formula & symmetry & case & method & remark & result & experiment \\
\hline
rhombohedral Sb$_2$SnTe$_4$ & No. 166 & chromium replacing antimony ($\mathrm{Cr_{Sb}}$), site fraction 1/8 & HISS & - & theoretical widest gap near the Fermi level 0.347 eV; theoretical gap between filled and empty levels 0.347 eV; net spin moment of the cell 3 μB; largest spin moment on one atom 3.640 μB & - \\
rhombohedral RbSbTe$_2$ & No. 166 & neutral tellurium vacancy ($\mathrm{V_{Te}}$), calculated in a cell of 28 atoms & hybrid DFT (HSE06) & - & theoretical widest gap near the Fermi level 0.747 eV; theoretical gap between filled and empty levels 0.747 eV & - \\
orthorhombic Cd$_2$HgSeTe$_2$ & No. 36 & - & DFT (r2SCAN) & - & theoretical widest gap near the Fermi level 0.573 eV; theoretical gap between filled and empty levels 0.573 eV & - \\
Li2TaNbO6 & Pmm2 & - & DFT (PBEsol) & - & theoretical widest gap near the Fermi level 1.889 eV; theoretical gap between filled and empty levels 1.889 eV & - \\
triclinic FFeNaO$_4$S & No. 2 & - & hybrid DFT (HSE06) & doubtful & theoretical widest gap near the Fermi level 4.364 eV & - \\
rock-salt zinc oxide & - & - & SCAN & - & theoretical widest gap near the Fermi level 1.470 eV; theoretical gap between filled and empty levels 1.470 eV & ZnO (wurtzite, P63mc): band gap = 3.37 eV (bulk) \\
orthorhombic InNa$_5$O$_4$ & No. 59 & sulfur replacing oxygen ($\mathrm{S_{O}}$) (site 1 of 2), site fraction 1/16 & hybrid DFT (HSE06) & - & theoretical widest gap near the Fermi level 3.110 eV; theoretical gap between filled and empty levels 3.110 eV & - \\
orthorhombic Ga$_2$GeO$_5$ & No. 58 & - & MS-B86bl & - & theoretical widest gap near the Fermi level 3.027 eV; theoretical gap between filled and empty levels 3.027 eV & - \\
tetragonal lead titanate & - & lutetium replacing titanium ($\mathrm{Lu_{Ti}}$), site fraction 1/8 & r2SCAN+rVV10 & - & theoretical widest gap near the Fermi level 2.234 eV; theoretical gap between filled and empty levels 0.000 eV & - \\
monoclinic C$_5$GeSi$_5$Sn & No. 3 & - & hybrid DFT (HSE06) & - & theoretical widest gap near the Fermi level 0.769 eV; theoretical gap between filled and empty levels 0.769 eV & - \\
tetragonal Cr$_2$MgTe$_4$ & No. 141 & cobalt replacing chromium ($\mathrm{Co_{Cr}}$), site fraction 1/8 & B3PW91 & - & theoretical widest gap near the Fermi level 0.925 eV; theoretical gap between filled and empty levels 0.925 eV; net spin moment of the cell 21 μB; largest spin moment on one atom 3.262 μB & - \\
monoclinic AlGaInP$_3$ & No. 6 & - & r2SCAN+SOC & - & theoretical widest gap near the Fermi level 1.766 eV; theoretical gap between filled and empty levels 1.766 eV & - \\
Cd4Hg2Se5Te & Cm & neutral Se vacancy (site 3 of 5), 36-atom cell & HISS+SOC & - & theoretical widest gap near the Fermi level 1.302 eV; theoretical gap between filled and empty levels 1.302 eV & - \\
orthorhombic Te (tellurium) & No. 19 & bismuth at a substitutional site ($\mathrm{Bi_{Te}}$) (site 2 of 4), site fraction 1/32 & hybrid DFT (HSE06) & - & theoretical widest gap near the Fermi level 0.885 eV; theoretical gap between filled and empty levels 0.000 eV & undoped Te (hexagonal, P3121): band gap = 0.33 eV \\
Sc2Se3 & Fddd & - & HSEsol & - & theoretical widest gap near the Fermi level 1.392 eV; theoretical gap between filled and empty levels 1.392 eV & band gap = 2.13 eV \\
monoclinic In$_4$S$_3$Se$_3$ & No. 8 & neutral indium vacancy ($\mathrm{V_{In}}$) (site 1 of 4), calculated in a cell of 30 atoms & hybrid DFT (HSE06) & - & theoretical widest gap near the Fermi level 0.912 eV; theoretical gap between filled and empty levels 0.912 eV; net spin moment of the cell 1 μB; largest spin moment on one atom 0.437 μB & - \\